Crystal; Case; Functional; Remark; Estimated outward kinetic energy of the ejected H atom after a recoil of 5.737 eV [eV]; Estimated outward kinetic energy of the ejected H atom after a recoil of 7.251 eV [eV]
AlN(0001), with NH2 on three in four of the top Al atoms and NH3 on the rest; recoil ejection of H from the surface, kick along the outward normal to the H atom, which has 1 H-N bond to the surface and is outermost, 1.00 nm² cell at 0 K; r²SCAN molecular dynamics; not checked against measurements; 0.18; 1.88